rVV10 gives hexagonal CsScS<sub>2</sub> (P6<sub>3</sub>/mmc) (-4.5% [1-100] uniaxial strain) a lowest optical phonon at the zone centre (negative if imaginary) of 48.14 cm⁻¹.